With DFT-PBE, we obtain for monoclinic SnTiZr2S8 in C2/m, no. 12 an a of 12.41 Å, a cell length b of 7.396 Å and a cell parameter along the c axis of 7.278 Å.
With DFT-PBE, we obtain for Zn5S4Se in I-4 an a of 8.701 Å and a cell parameter along the c axis of 5.505 Å.
Calculations on monoclinic Ga3In2As5 in Cm, no. 8 with DFT-r2SCAN yield an a of 7.155 Å, a cell length b of 4.133 Å and a cell parameter along the c axis of 17.08 Å.
Measurements on NbN0.75 (alloy, γ, I4/mmm) find a density of 8.32 g/cm³ (pycnometric). With DFT (LDA), we obtain for orthorhombic Nb4N3 in Fmmm, no. 69 an a of 6.134 Å, a cell length b of 6.140 Å, a cell parameter along the c axis of 8.536 Å, a calculated density of 8.546 g/cm³, a mean nearest-neighbour distance of 2.145 Å and an average distance d_avg from N to the 6 nearest atoms of 2.161 Å.